r²SCAN with semicore states run on amorphous In-Ga oxide (In:Ga = 1:2), O atom (bonded to 1 In and 2 Ga at 1.85 to 2.13 Å) (the 2nd highest in coupling of 3 such), defect-free, quenched sample 8 (remark: such values missed their lab check; a learned potential made the glass) finished: ¹⁷O quadrupole coupling C_Q (eQV_zz/h) = 5.97 MHz
r²SCAN with semicore states run on amorphous In-Zn-O with In:Zn = 2:1, O atom (bonded to 4 Zn at 1.91 to 2.01 Å), defect-free, quenched sample 8 (remark: such values missed their lab check; a learned potential made the glass) finished: ¹⁷O quadrupole coupling C_Q (eQV_zz/h) = 2.37 MHz
LAK on r²SCAN geometries run on amorphous Ga-Zn oxide (Ga:Zn = 5:1), O atom (bonded to 2 Ga and 1 Zn at 1.81 to 2.02 Å), defect-free, quenched sample 8 (remark: such values missed their lab check; a learned potential made the glass) finished: ¹⁷O quadrupole coupling C_Q (eQV_zz/h) = 5.16 MHz
r²SCAN run on amorphous Ga-Zn-O with Ga:Zn = 2:1, O atom (bonded to 2 Ga and 1 Zn; 2.62 Å from the defect) at an O vacancy holding one H (charge -1; as H on metal; the missing O was bonded to 3 Ga; nearest metals Ga at 1.2 Å, Ga at 1.8 Å, Ga at 2.8 Å, Ga at 2.9 Å and Zn at 3.5 Å) (remark: such values missed their lab check; a learned potential made the glass; metals trap two of the electrons) finished: ¹⁷O quadrupole coupling C_Q (eQV_zz/h) = 5.36 MHz, asymmetry parameter η of the electric field gradient tensor = 0.84